Calculated properties

According to MACE-MPA-0 (machine-learned potential), LuCuO2 [R-3m] has a volume of 14.7 Å³ per atom.